Calculated properties

Formula; Symmetry; Case; Functional; Remark; Result
substitutional Co on the Mo site in freestanding 2H-MoS2 monolayer; -; -; rev-vdW-DF2; not checked against measurements; E^f[D^0] with hcp Co and bcc Mo as reservoirs 4.04 eV
V_O defect in amorphous In-Ga-Zn oxide, In/Ga/Zn = 4/1/1; -; simulation cell of 174 atoms, sample ID 2; DD-PBE0 + transition-state theory with r2SCAN prefactors; "a learned potential made the glass; not checked against measurements; the highest saddle's energy is only estimated; corrected for the glass's own relaxation"; "base-10 logarithm of the defect diffusivity in cm²/s at 100 °C in the +2 charge state -21.7; base-10 logarithm of the defect diffusivity in cm²/s at 200 °C in the +2 charge state -17.4; base-10 logarithm of the defect diffusivity in cm²/s at 300 °C in the +2 charge state -14.7; base-10 logarithm of the defect diffusivity in cm²/s at 400 °C in the +2 charge state -12.8"
(100) surface of β-ZrF4; -; reaction Zr* + 4 F* + SiCl4(g) → Zr vacancy + ZrF3Cl(g) + SiFCl3(g) at a top Zr atom (originally bonded to 6 F), 1.54 nm² surface cell; rev-vdW-DF2//r2SCAN+rVV10; r2SCAN+rVV10 missed its lab check on which materials etch; net reaction energy per atom removed 2.31 eV
Sc-terminated ScSi(010) slab with one W atom substituted for Sc in its uppermost atomic plane; -; axes c < a < b; BEEF-vdW on rescaled rev-vdW-DF2 geometries; the same calculation in rev-vdW-DF2 missed its lab check on pure metals; formation energy of substitutional W on the Sc site (referenced to the elemental solids) 2.46 eV
an adlayer of (CH3)3CN on Mo(111); -; 1.2 nm² cell; rev-vdW-DF2; "the surface itself rearranges; a forced packing, past saturation"; "Φ at 5.8 adsorbates per nm² 2.97 eV; average net Bader charge on each adsorbate at 5.8 nm^-2 -0.89 e"
a parallel bilayer of BN sliding from Ab Bc to Ab Ca stacking; -; at -2% biaxial strain, sites lettered from the bottom, anions in capitals; optB86b-vdW; "not checked against measurements; sensitive to the choice of valence shells"; "interlayer adhesion energy 24.61 meV Å⁻²; sliding barrier ΔE 4.03 meV per unit cell; areal sliding energy barrier 0.769 meV Å⁻²; τ_max for interlayer sliding 269 MPa"
Ta(NH)Cl2(ads) → Ta(NH)Cl(ads) + Cl(ads) on ε-TaN(10-11) (N termination); -; -; harmonic transition-state theory on RPBE//rev-vdW-DF2; the barrier may be far too high, as the path may not begin at the reactant's lowest pose; "decadic logarithm of the forward rate coefficient in s⁻¹ at 200 °C 5.2; decadic logarithm of the forward rate coefficient in s⁻¹ at 300 °C 6.5; decadic logarithm of the forward rate coefficient in s⁻¹ at 400 °C 7.5; log10 k_b (s⁻¹ per site, unit coverages) at 300 °C 4.1"
interstitial oxygen in amorphous indium gallium zinc oxide (In:Ga:Zn = 3:1:1); -; at a site where it rests at charge 0 as a peroxide ion, with O bonded to In at 2.19 Å, In at 2.24 Å, and O bonded to Zn at 2.05 Å, In at 2.21 Å, In at 2.22 Å, Fermi level at the conduction band minimum, against ½O2; r2SCAN; "a learned potential made the glass; not checked against measurements, and a related check on crystals missed; one site in one model"; "E_f (q = 0) 0.89 eV; E_f (q = -2) 0.01 eV"
reaction Ir(C2H4)2(acac)* → Ir(CH3C(O)CC(CH3)O)(C2H4)2* + H* on Ir(211); -; acac: acetylacetonate; optB88-vdW//rev-vdW-DF2; "the same calculation in rev-vdW-DF2 missed its lab check; it probably has a faster way to split"; "activation barrier relative to the adsorbed reactant 0.80 eV; apparent activation energy relative to the gas-phase reactant -2.30 eV"
second intermediate in the aqueous cleavage of the Si-Si bond of SiH2(OH)-Si(SiH3)3 (a cluster model of silicon) by HF; -; "3 further explicit waters, etchant at 1 mol/L, associative path; at this point: with the bond broken and a new group on the center"; B3LYP-D4/C-PCM; -; "interatomic distance r(Si-Si) for the bond to the departing group 4.866 angstrom; length of the new Si-F bond 1.628 angstrom; ∠(new bond, bond to LG) 147 °"
non-crystalline In-Zn oxide of metal composition In:Zn = 1:5; -; "In atom (bonded to 5 O; 2.66 Å from the defect) at an O vacancy holding two H (charge +2; as one H on metal and a hydroxyl; the missing O was bonded to 3 In; nearest metals In at 2.1 Å, In at 2.2 Å, In at 2.9 Å, Zn at 3.5 Å and In at 3.6 Å)"; LAK on r2SCAN geometries; "such values missed their lab check, which had only other elements; a learned potential made the glass"; ¹¹⁵In nuclear quadrupole coupling constant (C_Q) -277 MHz
an isolated pair of neutral He and Rb atoms; -; lowest electronic state found, head-on collision, by centre-of-mass energy; scalar-relativistic ωB97M-V; not checked against measurements; "distance of closest approach at 1 eV 1.958 angstrom; distance of closest approach at 3 eV 1.641 angstrom; distance of closest approach at 10 eV 1.290 angstrom; distance of closest approach at 30 eV 0.952 angstrom; distance of closest approach at 100 eV 0.642 angstrom; distance of closest approach at 300 eV 0.4295 angstrom"
α-Al2O3; -; O–C complex (O_i–C_Al), q = -1; r2SCAN; such values missed their lab check, which had only other elements; initial-state ΔE_B(Al 2p) w.r.t. perfect crystal (one atom at r = 3.2 Å from defect center, higher-valued of 2 site types at this r) 0.12 eV
Σ5 (110)/(7-10)[001] asymmetric tilt grain boundary in rock-salt TiN; -; -; RPBE; "not checked against measurements; may depend on the cell's size"; interfacial energy of the grain boundary 1.610 J m⁻²
amorphous Ga-Zn oxide (Ga:Zn = 1:5); -; "Zn atom (bonded to 4 O; 3.60 Å from the defect) at an O vacancy (charge 0; the missing O was bonded to 4 Zn; nearest metals Zn at 1.5 Å, Zn at 1.6 Å, Zn at 2.3 Å, Zn at 2.4 Å and Zn at 3.6 Å)"; LAK on r2SCAN geometries; "such values missed their lab check; a learned potential made the glass; the sign means little, as η is near 1"; ⁶⁷Zn quadrupolar coupling constant C_Q 20.6 MHz
Σ85 (920)[001] symmetric tilt grain boundary in fcc Rh; -; -; r2SCAN; -; distance from the center of the largest interstitial hole to the nearest nucleus 2.33 angstrom
a free-standing (112) film of 8 cation layers cut from tetragonal (P42/nmc) ZrO2; -; indexed on a 3.6 × 3.6 × 5.2 Å cell, with 1 × (O added as a peroxide) on each face per 37 Å² cell; HSE06 on r2SCAN+rVV10 geometries; "this method missed its lab check; the k-mesh can miss a band edge"; E_vac − E_VBM(bulk) averaged over both surfaces 8.17 eV
the gas-phase dissociation GeF3(OH)⁺ → GeF3⁺ + OH; -; -; ωB97M-V//ωB97X-D3(BJ); not checked against measurements; 0 K dissociation energy 1.90 eV
Cu4Al; P213; r2SCAN structure; r2SCAN + Boltzmann transport with a constant relaxation time; "this method missed its lab check on Hall coefficients for a constant mean free path; the mean Hall coefficient's sign depends on the scattering that is assumed"; ordinary Hall coefficient for ω_cτ ≪ 1 at 295 K (R_H < 0 for electrons) -1.32 ×10⁻¹⁰ m³/C
In2O3 in the amorphous phase; -; "O atom (bonded to 3 In; 2.95 Å from the defect) at an O vacancy holding one H (charge +1; as H on metal; the missing O was bonded to 4 In; nearest metals In at 1.8 Å, In at 2.6 Å, In at 2.6 Å, In at 3.6 Å and In at 3.6 Å)"; r2SCAN; "not checked against measurements; a learned potential made the glass; includes a lasting rearrangement of the glass; without the cell's charged background, about 0.2 eV higher per unit of positive charge; with the core hole its sign may differ"; "O 1s binding energy shift in the initial-state approximation, relative to the O mean in the pristine film -0.35 eV; O 1s BE shift (initial state only, same atom, defective minus pristine) -0.07 eV"
a regular Al-O bond near the interface of amorphous Al2O3 on amorphous SiO2; -; 0.6 Å into the amorphous Al2O3 from interface 1, total charge 0, reaction: Al-O + H2O → Al-OH + H-O; RPBE; "one path at one site in one model; the bonds that change differ from those named; an end point may not be fully relaxed; the path dips below its end; not checked against measurements"; final-state energy relative to the isolated neutral site and gas-phase H2O 0.47 eV
Al(CH3) adsorbed on the Al/Ni-terminated (110) surface of NiAl precovered with Al at 12.8 nm⁻²; -; surface cell area 0.94 nm²; r2SCAN+rVV10//rev-vdW-DF2; the same calculation in rev-vdW-DF2 missed its lab check on clean surfaces; "formation energy with Al(s), CH4(g) and H2(g) as reference states 0.01 eV; coverage-induced change in adsorption energy from the clean surface (positive if weaker) 0.40 eV"
gas-phase dissociative ionization e⁻ + AsHPh → AsH + Ph⁺ + 2 e⁻; -; -; CCSD(T)//ωB97X-D3(BJ); not checked against measurements; minimum energy thermochemically required for the reaction at 0 K 11.28 eV
rutile O2Ti; No. 136; H interstitial defect, charge 0, spin 1/2, about C1 symmetry, nucleus: Ti with 6 O at 1.90 to 2.01 Å, 3.56 Å from the atom with the most spin; DD-PBE0 on HSE06 geometries; -; Voronoi atomic spin population ρ 0.024 electrons